First-principles data

aluminum oxide [R-3c, #167], mode I cleavage on (10-11), corundum-type structure / r²SCAN (remark: this method missed its lab check; leaves out plastic flow and lattice trapping) / Griffith K_Ic for the least tough crack-front direction 1.43 MPa m^0.5 / maximum Griffith mode-I fracture toughness over crack-front directions 1.44 MPa m^0.5
NiGa [Pm-3m, #221], mode I cleavage on (110) / r²SCAN (remark: this method missed its lab check; leaves out plastic flow and lattice trapping) / Griffith K_Ic for the least tough crack-front direction 0.56 MPa m^0.5 / maximum Griffith mode-I fracture toughness over crack-front directions 0.69 MPa m^0.5